compound	space group	system	functional	result
Ti<sub>3</sub>VN<sub>4</sub>(110) slab	Cmmm, orthorhombic	half a layer of TiV termination above 2 N	r2SCAN meta-GGA	moment within spheres of topmost atoms (V) 1.02 μB
GdPtP	P-6m2	(0001) surface, ending in half a plane of Gd over PtP	r2SCAN meta-GGA	moment within spheres of topmost atoms (Gd) 7.07 μB